First-principles data

| crystal | space group | method | remark | energy of formation [eV/atom] |
|---|---|---|---|---|
| ScRh₂Ga | Cmcm, orthorhombic | HSE06 | doubtful: it includes the strain energy of another functional's geometry | -0.99 |